DFT results

## CoB in Pnma, r2SCAN structure, axes b < c < a
DFT (r2SCAN) results
remark: it has a gap, or nearly one, in some functional, so may be no metal
Sharvin conductance per unit area through the (001) plane: 0.0525 ×10¹⁵ S/m²
Sharvin conductance per unit area through the (100) plane: 0.0552 ×10¹⁵ S/m²
Sharvin conductance per unit area through the (010) plane: 0.0544 ×10¹⁵ S/m²
Sharvin conductance per unit area through the (110) plane: 0.0543 ×10¹⁵ S/m²
Sharvin conductance per unit area through the (101) plane: 0.0554 ×10¹⁵ S/m²
Sharvin conductance per unit area through the (011) plane: 0.0564 ×10¹⁵ S/m²

## Ca2MgPt2 in Immm, No. 71, r2SCAN-relaxed structure, a < b < c
hybrid DFT (HSE06) results
Sharvin conductance per unit area through the (111) plane: 0.534 ×10¹⁵ S/m²

## lanthanum nickel dicarbide (LaNiC2) in Amm2, No. 38, r2SCAN-relaxed structure, a < b < c
DFT (PBEsol) results
Sharvin conductance per unit area through the (001) plane: 0.410 ×10¹⁵ S/m²
Sharvin conductance per unit area through the (100) plane: 0.530 ×10¹⁵ S/m²
Sharvin conductance per unit area through the (010) plane: 0.441 ×10¹⁵ S/m²
Sharvin conductance per unit area through the (110) plane: 0.514 ×10¹⁵ S/m²
Sharvin conductance per unit area through the (101) plane: 0.509 ×10¹⁵ S/m²
Sharvin conductance per unit area through the (011) plane: 0.419 ×10¹⁵ S/m²

## MoSi2-type Ti2Zn in I4/mmm, r2SCAN structure
hybrid DFT (HSE06) results
Sharvin conductance per unit area through the (001) plane: 0.497 ×10¹⁵ S/m²
Sharvin conductance per unit area through the (100) plane: 0.670 ×10¹⁵ S/m²
Sharvin conductance per unit area through the (110) plane: 0.683 ×10¹⁵ S/m²
Sharvin conductance per unit area through the (101) plane: 0.659 ×10¹⁵ S/m²
Sharvin conductance per unit area through the (111) plane: 0.679 ×10¹⁵ S/m²

## Hf6CoBi2 in P-62m, No. 189, after r2SCAN structural relaxation
DFT (PBEsol) results
Sharvin conductance per unit area through the (0001) plane: 0.720 ×10¹⁵ S/m²
Sharvin conductance per unit area through the (10-10) plane: 0.195 ×10¹⁵ S/m²
Sharvin conductance per unit area through the (11-20) plane: 0.197 ×10¹⁵ S/m²
Sharvin conductance per unit area through the (10-11) plane: 0.640 ×10¹⁵ S/m²

## MgZn2-type KPb2, after r2SCAN structural relaxation
hybrid DFT (HSE06) results
Sharvin conductance per unit area through the (0001) plane: 0.302 ×10¹⁵ S/m²
Sharvin conductance per unit area through the (10-10) plane: 0.317 ×10¹⁵ S/m²
Sharvin conductance per unit area through the (11-20) plane: 0.337 ×10¹⁵ S/m²
Sharvin conductance per unit area through the (10-11) plane: 0.338 ×10¹⁵ S/m²

## cubic rhodium monosilicide in P213, No. 198
RPBE results
remark: not checked against measurements
Sharvin conductance per unit area through the (001) plane: 0.101 ×10¹⁵ S/m²
Sharvin conductance per unit area through the (110) plane: 0.103 ×10¹⁵ S/m²
Sharvin conductance per unit area through the (111) plane: 0.104 ×10¹⁵ S/m²
orientation-averaged ballistic conductance per unit area: 0.103 ×10¹⁵ S/m²

## Y3Rh3Ga8 in Immm, No. 71, r2SCAN-relaxed structure, a < b < c
hybrid DFT (HSE06) results
Sharvin conductance per unit area through the (001) plane: 0.255 ×10¹⁵ S/m²
Sharvin conductance per unit area through the (100) plane: 0.404 ×10¹⁵ S/m²
Sharvin conductance per unit area through the (010) plane: 0.404 ×10¹⁵ S/m²
Sharvin conductance per unit area through the (110) plane: 0.408 ×10¹⁵ S/m²
Sharvin conductance per unit area through the (101) plane: 0.398 ×10¹⁵ S/m²
Sharvin conductance per unit area through the (011) plane: 0.364 ×10¹⁵ S/m²

## CrB-type HfAl in Cmcm, r2SCAN structure, axes a < c < b
DFT (PBEsol) results
Sharvin conductance per unit area through the (111) plane: 0.727 ×10¹⁵ S/m²

## fluorite-type PtGa2
DFT (PBEsol) results
remark: not checked against measurements
Sharvin conductance per unit area through the (001) plane: 0.948 ×10¹⁵ S/m²
Sharvin conductance per unit area through the (110) plane: 0.898 ×10¹⁵ S/m²
Sharvin conductance per unit area through the (111) plane: 0.943 ×10¹⁵ S/m²
orientation-averaged ballistic conductance per unit area: 0.928 ×10¹⁵ S/m²

## hexagonal zirconium ruthenium phosphide, after r2SCAN structural relaxation
DFT (PBEsol) results
Sharvin conductance per unit area through the (0001) plane: 0.752 ×10¹⁵ S/m²
Sharvin conductance per unit area through the (10-10) plane: 0.283 ×10¹⁵ S/m²
Sharvin conductance per unit area through the (11-20) plane: 0.283 ×10¹⁵ S/m²
Sharvin conductance per unit area through the (10-11) plane: 0.654 ×10¹⁵ S/m²

## LiIrAl2 in Fm-3m, No. 225
RPBE results
remark: not checked against measurements
Sharvin conductance per unit area through the (001) plane: 0.872 ×10¹⁵ S/m²
Sharvin conductance per unit area through the (110) plane: 0.860 ×10¹⁵ S/m²
Sharvin conductance per unit area through the (111) plane: 0.849 ×10¹⁵ S/m²
orientation-averaged ballistic conductance per unit area: 0.864 ×10¹⁵ S/m²

## ScIrGe in Pnma, No. 62, crystal structure from r2SCAN, cell edges b, a, c in order of increasing length
LAK results
Sharvin conductance per unit area through the (001) plane: 0.153 ×10¹⁵ S/m²
Sharvin conductance per unit area through the (100) plane: 0.116 ×10¹⁵ S/m²
Sharvin conductance per unit area through the (010) plane: 0.152 ×10¹⁵ S/m²
Sharvin conductance per unit area through the (110) plane: 0.142 ×10¹⁵ S/m²
Sharvin conductance per unit area through the (101) plane: 0.142 ×10¹⁵ S/m²
Sharvin conductance per unit area through the (011) plane: 0.162 ×10¹⁵ S/m²

## ZrSi2-type LuGe2
LAK results
remark: not checked against measurements
Sharvin conductance per unit area through the (001) plane: 0.709 ×10¹⁵ S/m²
Sharvin conductance per unit area through the (100) plane: 0.613 ×10¹⁵ S/m²
Sharvin conductance per unit area through the (010) plane: 0.391 ×10¹⁵ S/m²
Sharvin conductance per unit area through the (110) plane: 0.606 ×10¹⁵ S/m²
Sharvin conductance per unit area through the (101) plane: 0.637 ×10¹⁵ S/m²
Sharvin conductance per unit area through the (011) plane: 0.699 ×10¹⁵ S/m²

## Y2BiO2 in I4/mmm, No. 139, after r2SCAN structural relaxation
hybrid DFT (HSE06) results
Sharvin conductance per unit area through the (001) plane: 0.0132 ×10¹⁵ S/m²
Sharvin conductance per unit area through the (100) plane: 0.317 ×10¹⁵ S/m²
Sharvin conductance per unit area through the (110) plane: 0.397 ×10¹⁵ S/m²
Sharvin conductance per unit area through the (101) plane: 0.305 ×10¹⁵ S/m²
Sharvin conductance per unit area through the (111) plane: 0.389 ×10¹⁵ S/m²

## Y2Au2Sn in P42/mnm, No. 136, after r2SCAN structural relaxation
hybrid DFT (HSE06) results
Sharvin conductance per unit area through the (001) plane: 0.346 ×10¹⁵ S/m²
Sharvin conductance per unit area through the (100) plane: 0.187 ×10¹⁵ S/m²
Sharvin conductance per unit area through the (110) plane: 0.188 ×10¹⁵ S/m²
Sharvin conductance per unit area through the (101) plane: 0.303 ×10¹⁵ S/m²
Sharvin conductance per unit area through the (111) plane: 0.281 ×10¹⁵ S/m²